Calculated properties

HfGeSi4N8 (P1) by AM05 (remark: doubtful: it includes the strain energy of another functional's geometry) => ΔE_mix vs. Cc GeSi2N4 and Cc HfSi2N4 70.04 meV per atom